DFT results

When Sb replacing Si in willemite-II Si₃N₄ in I4̄3d (with 8.33% antimony) is calculated with RPBE (remark: doubtful: the moment doesn't fit the electron count, so bands are partly filled on this k-mesh), the net spin magnetisation per cell is 0.894 μ_B and the maximum atom-resolved spin moment is 0.156 μ_B.

We ran PBE+D3(BJ) on Zn replacing In (site 1 of 3) in GaIn₃Se₂S₂ in P3m1 (1-in-12 doping, with -3% equibiaxial strain parallel to (0001)) (remark: doubtful: the moment doesn't fit the electron count, so bands are partly filled on this k-mesh) and found that its net spin magnetisation per cell is 0.558 μ_B and its maximum atom-resolved spin moment is 0.028 μ_B.

We ran r²SCAN on vanadium replacing Sn in SnSi₂O₆ in C2 (1 in every 4 substituted) and found that its net spin magnetisation per cell is 1 μ_B and its maximum atom-resolved spin moment is 0.733 μ_B.

When a neutral P vacancy (next to 1 Al, 1 Ga and 2 In) in AlGaInP₃ in Cm (simulation box of 36 atoms) is calculated with r2SCAN+D3(BJ) (remark: doubtful: the moment doesn't fit the electron count, so bands are partly filled on this k-mesh), the net spin magnetisation per cell is 0.889 μ_B and the maximum atom-resolved spin moment is 0.192 μ_B.

We ran HSE06+D3(BJ) on Ag replacing Zn in ZnMg₃S₄ in Pm3̄m (1 in every 4 substituted) (remark: doubtful) and found that its net spin magnetisation per cell is 0.000 μ_B and its maximum atom-resolved spin moment is 0.000 μ_B.

We ran PBE+D3(BJ) on Cd replacing Ga in GaIn₃Se₃S in P3m1 (at a (0001) biaxial strain of -1.6% (ordered structure's axes), site fraction 1/4) (remark: doubtful: the moment doesn't fit the electron count, so bands are partly filled on this k-mesh) and found that its net spin magnetisation per cell is 0.556 μ_B and its maximum atom-resolved spin moment is 0.033 μ_B.

We ran GGA-PBE on N replacing C (site 2 of 2) in 4H-SiC (1-in-16 doping, with -1% equibiaxial strain parallel to (0001)) (remark: doubtful) and found that its net spin magnetisation per cell is 0.185 μ_B and its maximum atom-resolved spin moment is 0.012 μ_B.

We ran GGA-PBEsol on F substituting for O (next to 2 Al) in Pb2AlNbO6 in P4/mmm (16.7% F) (remark: doubtful) and found that its net spin magnetisation per cell is 0.031 μ_B and its maximum atom-resolved spin moment is 0.020 μ_B.

When Bi substituting for Si (site 2 of 2) in GeSi5N8 in I-4 (1 in 10) is calculated with DFT-LDA (remark: doubtful), the net spin magnetisation per cell is 0.387 μ_B and the maximum atom-resolved spin moment is 0.053 μ_B.

We ran r2SCAN+rVV10 on F replacing O (3-fold site) in γ-HMnO₂ in P2₁/c (1 in every 16 substituted) (remark: doubtful) and found that its net spin magnetisation per cell is 0.085 μ_B and its maximum atom-resolved spin moment is 3.650 μ_B.

We ran GGA-PBE on Al substituting for Co (next to 6 Co, 1 Ge and 6 Si) in Co4GeSi3 in R3 (1 in 16) (remark: doubtful) and found that its net spin magnetisation per cell is 0.376 μ_B and its maximum atom-resolved spin moment is 0.039 μ_B.

We ran GGA-PBEsol on Cu replacing Mn in MnS in R3̄m (1 in every 14 substituted) and found that its net spin magnetisation per cell is 4 μ_B and its maximum atom-resolved spin moment is 3.916 μ_B.

We ran GGA-PBEsol on vanadium replacing Zr in TiZr₂HfO₈ in P4̄2m (1 in every 4 substituted) and found that its net spin magnetisation per cell is 1 μ_B and its maximum atom-resolved spin moment is 0.956 μ_B.

When a neutral H interstitial in Co₃O₄ in Fd3̄m (simulation box of 28 atoms) is calculated with r²SCAN, the net spin magnetisation per cell is 0.953 μ_B and the maximum atom-resolved spin moment is 2.287 μ_B.

We ran PBE+D3(BJ) on a neutral Zn-on-In antisite in spinel ZnIn2O4 in Fd-3m (28-atom cell) and found that its net spin magnetisation per cell is 1 μ_B and its maximum atom-resolved spin moment is 0.139 μ_B.

We ran revPBE on Bi replacing S in molybdenite (MoS₂) in P6₃/mmc (1 in every 16 substituted) and found that its net spin magnetisation per cell is 0.990 μ_B and its maximum atom-resolved spin moment is 0.122 μ_B.

When a neutral Te-on-Ga antisite (site 2 of 2) in defect chalcopyrite CdGa2Te4 in I-4 (35-atom cell) is calculated with r²SCAN, the net spin magnetisation per cell is 1 μ_B and the maximum atom-resolved spin moment is 0.222 μ_B.

We ran GGA-PBE on Te substituting for I in NaI in Fm-3m (12.5% Te) and found that its net spin magnetisation per cell is 1 μ_B and its maximum atom-resolved spin moment is 0.318 μ_B.

When Cu replacing Ni (site 2 of 2) in Ni₃Cs₂P₂I₂ in Fmm2 (with 16.7% copper) is calculated with GGA-PBEsol (remark: doubtful: the moment doesn't fit the electron count, so bands are partly filled on this k-mesh), the net spin magnetisation per cell is 0.703 μ_B and the maximum atom-resolved spin moment is 0.086 μ_B.

When Ga replacing Zn in ZnSiN₂ in R3m (1 in every 7 substituted) is calculated with PBEsol+D3 (remark: doubtful), the net spin magnetisation per cell is 0.272 μ_B and the maximum atom-resolved spin moment is 0.024 μ_B.

We ran r²SCAN on a neutral N self-interstitial in wurtzite GaN in P6₃mc (simulation box of 36 atoms) and found that its net spin magnetisation per cell is 1 μ_B and its maximum atom-resolved spin moment is 0.243 μ_B.

We ran GGA-PBE on a neutral Si vacancy (site 2 of 2) in GeSi₂N₄ in Cc (simulation box of 28 atoms) and found that its net spin magnetisation per cell is 4 μ_B and its maximum atom-resolved spin moment is 0.464 μ_B.

We ran r²SCAN on Mn replacing Ru in RuGeS in Pmn2₁ (with 12.5% manganese) and found that its net spin magnetisation per cell is 3 μ_B and its maximum atom-resolved spin moment is 3.126 μ_B.

We ran HSE on a neutral Ti vacancy in a sheet of HfTiS4 (36-atom cell) and found that its net spin magnetisation per cell is 2 μ_B and its maximum atom-resolved spin moment is 0.328 μ_B.